First-principles data

| Crystal | Case | Functional | Remark | Log10 of the prefactor of the reaction from the adsorbed state in s⁻¹ (250 °C) | Log10 of the rate constant of the reaction from the adsorbed state in s⁻¹ (250 °C) |
|---|---|---|---|---|---|
| bare W(110) slab | reaction [C4H9N]H* + Hf(NMe2)4 → [C4H9N]Hf(NMe2)3* + HNMe2 (Hf(NMe2)4 = tetrakis(dimethylamido)hafnium) at a full inhibitor layer of butylamine (bound by BuNH2 → C4H10N* + ½ H2; 6.1 per nm²), less one molecule per cell,, at a gas pressure of 10 Pa, in a 1.48 nm² simulation cell | transition-state theory on r2SCAN+rVV10 | not checked against measurements; from a constrained structure, not a true saddle; with estimated vibrations | 8.5 | -56.7 |